DFT results

compound, symmetry, functional, result, expt.
Ba3IrN3, P63/m, r2SCAN+rVV10, volume 22 Å^3/atom, -
TiMo7, P4/mmm, r²SCAN, E_form -0.1 eV/atom, -
sphalerite ZnSe, -, Boltzmann equation in r2SCAN, "coherence fraction κ_C/(κ_P + κ_C) at room temperature from r2SCAN BTE calculations 1.00 %; r2SCAN Boltzmann-transport lattice thermal conductivity anisotropy (highest/lowest direction) at room temperature 1.00; κ_lat along the lowest-conductivity axis (T = 300 K, BTE, r²SCAN) 19.70 W/(m·K); mean relative spectral width of the phonon modes at room temperature from Boltzmann transport theory at the r²SCAN level 1.00 %; average κ_L at room temperature (BTE, r2SCAN) 19.70 W/(m·K); direction-averaged κ_L (r2SCAN, 300 K, 20 nm grains) 4.39 W/(m·K)", "thermal conductivity 18 W/(m K) (300 K, CVD material)"
monoclinic Nd3GdAl4O12, #6, Boltzmann equation in the hybrid HSE06, "coherence fraction κ_C/κ_L at room temperature (HSE06, BTE) 11.87 %; mean frequency-normalised phonon linewidth at room temperature from HSE06 Boltzmann transport 2.17 %", -